WC gives cubic Cs<sub>3</sub>Sb (Fm-3m) a m<sub>h</sub>* (harmonic average over directions) of 0.715 m₀.

mBJ gives Y2ScInN4 (R3m) a m<sub>h</sub>* (harmonic average over directions) of 0.520 m₀.

r2SCAN+SOC predicts that YB<sub>3</sub>O<sub>6</sub> (Ibam) (-2.4% biaxial strain in the (100) plane) has a m<sub>h</sub>* (harmonic average over directions) of 2.409 m₀, a strain-induced change in total energy of 15.96 meV per atom and a direction-averaged in-plane stress σ<sub>ip</sub> (positive for tension) of -11.36 GPa.

DFT (LDA) gives the zirconium titanium chloride ZrTiCl<sub>8</sub> (P2) (+1.5% biaxial strain in the (001) plane, other dimensions held) (remark: doubtful) a m<sub>h</sub>* (harmonic average over directions) of 1.904 m₀.